formula  space group  method  result
YCoIrGe2 (yttrium cobalt iridium germanide)  I-4m2  r2SCAN  nearest neighbours (Co–Ge) 2.40 Å; nearest neighbours (Ir–Ge) 2.40 Å; nearest neighbours (Y–Ge) 3.12 Å
SrCoRuO6 (strontium cobalt ruthenium oxide)  P312  r²SCAN+U  nearest neighbours (Co–O) 1.86 Å; nearest neighbours (Ru–O) 1.88 Å; nearest neighbours (Sr–O) 2.53 Å
Tl4CeSe4 (thallium cerium selenide)  C2/m  r²SCAN+rVV10  nearest neighbours (Ce–Se) 2.82 Å; nearest neighbours (Tl–Se) 2.99 Å
Fr2HfS3 (francium hafnium sulfide)  Cmcm  r²SCAN+rVV10  nearest neighbours (Hf–S) 2.35 Å; nearest neighbours (Fr–S) 3.56 Å
Zr3Ni12In intermetallic  P4/mmm  r2SCAN  nearest neighbours (Zr–Ni) 2.59 Å; nearest neighbours (Ni–In) 2.62 Å; nearest neighbours (Ni–Ni) 2.62 Å
SrAg2Ga2 intermetallic  I4/mmm  r2SCAN  nearest neighbours (Ga–Ga) 2.51 Å; nearest neighbours (Ag–Ga) 2.65 Å; nearest neighbours (Sr–Ag) 3.43 Å
Ca3Ag2Ge2 (calcium silver germanide)  Pbcm  r2SCAN  nearest neighbours (Ag–Ge) 2.69 Å; nearest neighbours (Ca–Ge) 3.01 Å
Zr5TaRu4 intermetallic  P4/mmm  r2SCAN  nearest neighbours (Zr–Ru) 2.81 Å; nearest neighbours (Zr–Ta) 2.99 Å
Cs2CaEuSb2 (cesium calcium europium antimonide)  P-4m2  r²SCAN+rVV10  nearest neighbours (Ca–Sb) 3.21 Å; nearest neighbours (Eu–Sb) 3.21 Å; nearest neighbours (Cs–Sb) 3.87 Å
Pd6AlBi intermetallic  P4/mmm  r2SCAN  nearest neighbours (Pd–Al) 2.72 Å; nearest neighbours (Pd–Pd) 2.72 Å; nearest neighbours (Pd–Bi) 2.83 Å
Sn15Os3O14 (tin osmium oxide)  Cm  r2SCAN  nearest neighbours (Sn–O) 2.03 Å; nearest neighbours (Sn–Os) 2.54 Å
Y2Ru3Si5  P4/mnc  r2SCAN  nearest neighbours (Ru–Si) 2.39 Å; nearest neighbours (Y–Si) 2.82 Å
V2PdN  Pmmn  r2SCAN  nearest neighbours (V–N) 1.97 Å; nearest neighbours (V–Pd) 2.66 Å
LiRuSn4 intermetallic  I4/mcm  r2SCAN  nearest neighbours (Li–Ru) 2.79 Å; nearest neighbours (Ru–Sn) 2.80 Å
CrCo3 intermetallic  I4/mmm  r2SCAN  nearest neighbours (Co–Co) 2.49 Å; nearest neighbours (Cr–Co) 2.50 Å
YPd9Ag2 intermetallic  P4/mmm  r2SCAN  nearest neighbours (Pd–Ag) 2.78 Å; nearest neighbours (Pd–Pd) 2.79 Å; nearest neighbours (Y–Pd) 2.84 Å
MoRh2Ir intermetallic  Cmcm  r2SCAN  nearest neighbours (Mo–Ir) 2.68 Å; nearest neighbours (Rh–Rh) 2.68 Å
LaNiIr intermetallic  C2/m  r2SCAN  nearest neighbours (Ni–Ir) 2.50 Å; nearest neighbours (La–Ni) 2.62 Å
Ti4Fe7Ge6 (titanium iron germanide)  Im-3m  r2SCAN  nearest neighbours (Fe–Ge) 2.38 Å; nearest neighbours (Ti–Fe) 2.74 Å
NaCaCoF6 (sodium calcium cobalt fluoride)  C2  r²SCAN+U  nearest neighbours (Co–F) 1.90 Å; nearest neighbours (Na–F) 2.19 Å; nearest neighbours (Ca–F) 2.23 Å
Ta2Nb2Pd intermetallic  Fmmm  r2SCAN  nearest neighbours (Nb–Pd) 2.76 Å; nearest neighbours (Ta–Ta) 2.83 Å
CsNa2P (cesium sodium phosphide)  Pmmn  r²SCAN+rVV10  nearest neighbours (Na–P) 2.90 Å; nearest neighbours (Cs–Na) 3.72 Å
Nb2O2F3  C2/c  r2SCAN  nearest neighbours (Nb–O) 1.96 Å; nearest neighbours (Nb–F) 2.08 Å
ScNiAl intermetallic  Pnma  r2SCAN  nearest neighbours (Ni–Al) 2.43 Å; nearest neighbours (Sc–Ni) 2.62 Å